compound, space group, case, functional, ¹³C hyperfine tensor eigenvalue with the smallest absolute value [MHz], A(¹³C) principal value (second largest in magnitude) [MHz], principal ¹³C hyperfine coupling constant of largest magnitude [MHz], core-polarization contribution to the ¹³C isotropic hyperfine coupling constant [MHz]
4H-silicon carbide, P6₃mc, "Mg-for-Si substitution paired with a Ga-for-Si substitution (MgSi–GaSi), 4H polytype, charge 0, spin 3/2, on the hexagonal site of Si and the quasi-cubic site of Si, about Cs symmetry, nucleus: C with 3 Si at 1.85 to 1.87 Å and 1 Mg at 2.12 Å, 3.52 Å from the atom with the most spin, mean of 2 alike", DFT-HSE06, -2.08, -2.26, 42.0, -17.5